{"compound": "a vacancy of O at the 180° domain wall on (110) in polar orthorhombic (Pca21) Hf0.5Zr0.5O2", "system": "with the tetragonal pattern reversed and the polar layers in register, cations ordered in planes that alternate along c, charge +2, defect at (0.25, 0.25, 0.25) of the non-polar parent's cell, 4-fold O site, one defect per 74 Å² of wall, wall moving with oxygen crossing the cation plane", "method": "PBEsol on r²SCAN+rVV10 geometries", "remark": "not checked against measurements; depends on the cell's width", "barrier for the same area of wall without the defect [eV]": 0.256}
{"compound": "decomposition of adsorbed Al(N(CH3)2)(acac) to adsorbed Al(acac) and N(CH3)2 fragments on CoAl(110) with Al/Co termination", "system": "acac: acetylacetonate", "method": "harmonic transition-state theory on rev-vdW-DF2", "remark": "this method missed its lab check on barriers", "log10 of the forward rate constant in s⁻¹ (200 °C)": 3.7, "log10 of the forward rate constant in s⁻¹ (300 °C)": 5.2, "log10 of the forward rate constant in s⁻¹ (400 °C)": 6.4, "log10 of the backward rate constant in s⁻¹ (300 °C, per site at unit coverages)": 8.4}
{"compound": "Si substituting for Ni at the Σ5 (310)[001] symmetric tilt grain boundary in CsCl-type NiAl", "system": "1.29 solute atoms per nm²", "method": "DFT (r2SCAN)", "shortest Si-Ni distance [Å]": 2.17, "shortest Si-Al distance [Å]": 2.38, "expansion normal to the boundary, relative to the clean one [Å]": 0.09}
{"compound": "a shorted capacitor of tetragonal (P4mm) BaTiO3 (001) between Rh-ended RhAl(001) electrodes", "system": "17 cation planes thick, ending in BaO, CsCl-type RhAl strained to fit the film, abrupt single-domain model", "method": "RPBE on r²SCAN+rVV10 geometries", "remark": "not checked against measurements; the electrode is strained by up to 5.7%", "out-of-plane electric field in the film (negative if it opposes the polarization) [MV/cm]": 0.2}